First-principles data

## Pb$_{4}$MgS$_{4}$Se in Imm2
r2SCAN meta-GGA results
direction-averaged hole mass m$_{h}$ (harmonic mean): 0.239 m₀

## Sn$_{2}$NbS$_{6}$, Al replacing Sn in a sheet, 1 in 8
r²SCAN+D3(BJ) results
DOS within ~0.4 eV of E$_{F}$: 0.217 states/eV per atom

## (11$\bar{2}$0)-oriented RuVBaO$_{6}$ surface in P312, 7.7 Å film
DFT (PBEsol) results
remark: not the ground state
magnetic moment: 0.11 Bohr magnetons per atom

## CdSr$_{2}$Sb$_{2}$ in Cmc2$_{1}$
vdW-DF-cx results
remark: doubtful: it includes the strain energy of another functional's geometry
formation energy: -0.92 eV per atom

## ZrBaP$_{2}$ in R$\bar{3}$m, neutral Ba vacancy defect, 28-atom cell, from the pure elements
TM results
remark: doubtful: it includes the strain energy of another functional's geometry
defect formation energy: 4.14 eV

## SrGeF$_{6}$ in Fm$\bar{3}$m
r2SCAN meta-GGA results
average volume per atom: 18.6 Å³/atom

## HfZr4NbN6 in P3m1, neutral Zr vacancy (site 2 of 4), 36-atom cell, from the pure elements
HSE06 hybrid DFT results
remark: doubtful: it includes the strain energy of another functional's geometry
defect formation energy: 2.80 eV

## YTeBr in Pmmn, Lu replacing Y, 1 in 8
r²SCAN+D3(BJ) results
lattice parameter along the a axis: 4.203 Å
lattice constant b: 6.066 Å
cell parameter along the c axis: 8.126 Å
average distance from the impurity site to the 6 nearest atoms: 2.930 Å
relative change in volume per atom: -0.634 %

## chalcopyrite CuBSe$_{2}$ in I$\bar{4}$2d, I replacing Se, 1 in 16
rMS-RPBEl results
remark: doubtful: it includes the strain energy of another functional's geometry
substitutional energy: 2.57 eV

## (010)-oriented SnPbSTe surface in Cm, 10.7 Å film
HISS results
computed VBM–CBM gap: 0.94 eV

## Mn2Pd3Au6 in C2/m
r²SCAN-L results
remark: doubtful: it includes the strain energy of another functional's geometry
formation energy: -0.18 eV per atom

## Nb$_{3}$ZrN$_{4}$ in P$\bar{6}$m2, F replacing N (next to 6 Nb), 1 in 16
DFT (PBEsol) results
DOS within ~0.4 eV of E$_{F}$: 0.321 states/eV per atom

## Pt$_{3}$MnO$_{8}$, neutral Pt vacancy defect in a sheet, 36-atom cell
r²SCAN+rVV10 results
remark: not the ground state
conduction band minimum below the vacuum level: 7.56 eV

## Ni$_{3}$Sb in I4/mmm
HISS results
computed VBM–CBM gap: 0.00 eV

## (010)-oriented ordered Cd$_{0.25}$Zn$_{0.75}$S surface in Cm, 3.9 Å film
GAM results
conduction band minimum below the vacuum level: 3.30 eV

## NiAl2O4 in I41/amd, Ti substituting for Ni, 1 in 4
DFT (PBEsol) results
remark: doubtful
near-E$_{F}$ spin polarization: -92.92 %
total magnetization of the cell: 4 Bohr magnetons

## D019 Ir$_{3}$W in P6$_{3}$/mmc, Zr replacing W, 1 in 6
PET-OMat-S (machine-learned potential) results
substitutional energy: -1.75 eV

## Y<sub>6</sub>MnSn<sub>2</sub>, (10-10)-cut slab, about 14 Å thick (on the ordered crystal's own axes), with Ge for the outermost Sn
r2SCAN meta-GGA results
DOS within ~0.2 eV of E$_{F}$: 0.631 states/eV per atom
near-E$_{F}$ spin polarization: 45.24 %
max. atomic spin moment m$_{s}$: 3.559 Bohr magnetons

## (001)-oriented VTiGe surface in Pnma, 12.0 Å film
r2SCAN meta-GGA results
DOS within ~0.2 eV of E$_{F}$: 0.748 states/eV per atom

## keatite (SiO2) in P43212, Pd substituting for Si (site 1 of 2), 1 in 12
r²SCAN+rVV10 results
total magnetization of the cell: 2 Bohr magnetons
max. atomic spin moment m$_{s}$: 0.752 Bohr magnetons

## (11$\bar{2}$0)-oriented Al$_{2}$Cu$_{3}$Ag surface in P3m1, 8.2 Å film
r2SCAN meta-GGA results
nearest-neighbor distance averaged over all atoms: 2.499 Å
extent of the slab's atomic coordinates along the surface normal: 7.308 Å
smallest interatomic separation: 2.419 Å

## MgZr3Pt2PdIn2 in Cm, neutral Zr interstitial, 27-atom cell, from the pure elements
r²SCAN+SOC results
remark: doubtful: it includes the strain energy of another functional's geometry
defect formation energy: 3.51 eV

## (110)-oriented AlCu$_{2}$Pt surface in F$\bar{4}$3m, 4.2 Å film
r2SCAN meta-GGA results
γ$_{surf}$: 1.57 J/m^2

## ordered Ga$_{0.75}$Al$_{0.25}$N in R3m, neutral Ga vacancy defect (site 3 of 3), 32-atom cell, from the pure elements
revTPSS results
remark: doubtful: it includes the strain energy of another functional's geometry
defect formation energy: 7.02 eV